Calculated properties

formula; case; method; remark; result
the reaction SiCH3* → CH3* + Si* on Ru(0001); -; harmonic transition-state theory on optB88-vdW//rev-vdW-DF2; the same calculation in rev-vdW-DF2 missed its lab check on barriers; "log10 of the forward rate constant in s⁻¹ (200 °C) 0.5; log10 of the forward rate constant in s⁻¹ (300 °C) 2.6; log10 of the forward rate constant in s⁻¹ (400 °C) 4.0; log10 of the backward rate constant in s⁻¹ (300 °C, per site at unit coverages) 6.5"
Al(CH3)3Cl* + MoOCl3* → Al(CH3)2Cl* + MoO(CH3)Cl3* on Mo(321); -; harmonic transition-state theory on r2SCAN+rVV10//rev-vdW-DF2; "the same calculation in rev-vdW-DF2 missed its lab check on barriers; only an estimate, as no saddle converged; further bonds break past the saddle"; "log10 of the forward rate constant in s⁻¹ (200 °C, per site at unit coverages) 3.8; log10 of the forward rate constant in s⁻¹ (300 °C, per site at unit coverages) 5.5; log10 of the forward rate constant in s⁻¹ (400 °C, per site at unit coverages) 6.6; log10 of the backward rate constant in s⁻¹ (300 °C, per site at unit coverages) 3.5"
surface reaction Rh(CH2CHCH2)2(ads) + H(ads) → Rh(CH2CHCH2)(ads) + CH3CHCH2(ads) on Rh(211); -; harmonic transition-state theory on RPBE//rev-vdW-DF2; "the saddle is only one stage's, and another may be higher; DFT didn't follow the whole path; an earlier saddle may be higher"; "log10 of the forward rate constant in s⁻¹ (200 °C, per site at unit coverages) 5.7; log10 of the forward rate constant in s⁻¹ (300 °C, per site at unit coverages) 7.0; log10 of the forward rate constant in s⁻¹ (400 °C, per site at unit coverages) 8.0; log10 of the backward rate constant in s⁻¹ (300 °C, per site at unit coverages) 4.0"
reaction Ti(N(CH3)2)Cl2* → Ti(N(CH3)2)Cl* + Cl* on Al-terminated Al3Ti(110); -; harmonic transition-state theory on RPBE//rev-vdW-DF2; -; "log10 of the forward rate constant in s⁻¹ (200 °C) 8.1; log10 of the forward rate constant in s⁻¹ (300 °C) 8.8; log10 of the forward rate constant in s⁻¹ (400 °C) 9.4"
reaction Ir(acac)3* → Ir(CH3C(O)CC(CH3)O)(acac)2* + H* on Ir(111) precovered with 5.0 O per nm²; 1.61 nm² cell, acac: acetylacetonate; harmonic transition-state theory on rev-vdW-DF2; "this method missed its lab check on clean surfaces' barriers; may be too fast, as any rise to the separated fragments isn't counted"; "log10 of the forward rate constant in s⁻¹ (200 °C) 7.3; log10 of the forward rate constant in s⁻¹ (300 °C) 8.3; log10 of the forward rate constant in s⁻¹ (400 °C) 9.0"